Calculations on InGaS2 [R3m] with r2SCAN+rVV10 yield a hole eff. mass (directional harmonic avg.) of 0.345 m_e.
With PBE, we obtain for the (112̄0) face of hcp Ir (thickness t = 4.1 Å) a mean nearest-neighbour distance of 2.515 Å, an extent of the slab's atomic coordinates along the surface normal of 2.504 Å and a shortest interatomic contact of 2.504 Å.
Calculations on Be4Te3Se [P-43m] with GFN1-xTB (tight binding) yield a V/N of 20.4 Å^3/atom.
With revTPSS, we obtain for TiIrO4 [Cmmm] (remark: doubtful: it includes the strain energy of another functional's geometry) a formation enthalpy of -1.79 eV per atom.
With PBE, we obtain for the (100) surface of Cd2SeS [Pmn21] (6.4 Å film) an ionization energy of 5.78 eV.
Calculations on Se substituting for Te (site 1 of 2) in Mo2S3Te [P1] (1 in 4) with HSE06@PBE yield a calculated maximum bandgap in the neighbourhood of the Fermi energy of 1.125 eV and a calculated HOMO-LUMO gap of 1.125 eV.
Calculations on IrNiSi₂ [Pmm2] with PBEsol yield a DOS near E_F (about ±0.4 eV) of 0.312 states/eV per atom.
Calculations on Si-site Ga (site 2 of 2) in 4H-SiC (1 out of 16) with PET-MAD-S 1.6 (machine-learned potential) yield a substitutional energy of 1.96 eV.
Calculations on ordered GeS₀.₂₅Te₀.₇₅ [Pm] (+4.5% biaxial strain in the (010) plane ({11-20} of the parent hexagonal lattice)) with rev-vdW-DF2 yield a length of lattice vector a of 4.498 Å, a cell parameter along the b axis of 4.041 Å and a unit-cell edge length c of 12.44 Å.
Calculations on Y2TaNbO8 [Immm] with PBE yield a hole eff. mass (directional harmonic avg.) of 2.390 m_e.
Calculations on the (001) face of B1 MgSe (thickness t = 8.2 Å) with PBEsol yield an EA of 3.53 eV.
With MACE-MPA-0 (machine-learned potential), we obtain for the (112̄0) face of KMgAs [P6₃mc] (thickness t = 8.9 Å) a surface energy of 0.29 J/m2.
With r²SCAN, we obtain for a neutral vacancy on the Y sublattice in a sheet of YCI (24-atom supercell, elemental reference states) a defect formation energy of 4.14 eV.
Calculations on the (001) face of karrooite (MgTi₂O₅) (thickness t = 10.0 Å) with SevenNet-0 (machine-learned potential) yield a surface energy of 1.02 J/m2.
With PBEsol, we obtain for a neutral Al interstitial in GaAl2As3 [Imm2] (30-atom cell) a maximum atomic displacement in the host lattice of 0.330 Å.
With TPSS, we obtain for Si8CGe7 [Amm2] a formation enthalpy of 0.13 eV per atom.